Formula & Space group & Case & Method & Remark & Magnetic moment [μB per atom] \\
\hline
hexagonal Laves phase TiFe2 & - & -3% (0001) biaxial strain & PBEsol & - & 0.3 \\
orthorhombic CrNiF4 & Cmmm & - & PBE & not the ground state & 0.9 \\
AgCo & P-6m2 & - & PW91 & - & 0.8 \\
Na4CuPdF8 & P-1 & -0.8% biaxial strain in the (100) plane & r2SCAN & - & 0.1 \\
rhombohedral Ba4MnRe2O12 & R-3m & - & r2SCAN & - & 0.3 \\
orthorhombic WMoCo5Ir & Amm2 & - & BLYP & - & 0.2 \\
CaCu5-type YNi5 & - & +1% (0001) biaxial strain & PBEsol & - & 0.2 \\
cubic VSi3 & Pm-3n & in the unit cell of VGe3 & PBEsol & - & 0.4 \\
tetragonal TiCrN2 & P4/mmm & +2.4% (110) biaxial strain & PBEsol & - & 0.6 \\
monoclinic Cs2FeGaS4 & C2 & -3% (001) biaxial strain & r2SCAN & - & 0.0 \\
cubic TbAs & Fm-3m & - & r2SCAN & doubtful: the cell isn't fully relaxed & 3.0 \\
NiO & Fm-3m & - & PBE & not the ground state & 0.9 \\
TiIn3O6 & R3 & - & PBEsol & - & 0.1 \\
tetragonal MnGeO2 & P4mm & - & LDA+U & - & 1.1 \\
CuF2 & - & sheet, on the lattice of AgF2 & PBEsol & doubtful & 0.3 \\
MnBr2 & C2/m & +1.6% biaxial strain in the (001) plane & LDA+U & - & 0.0 \\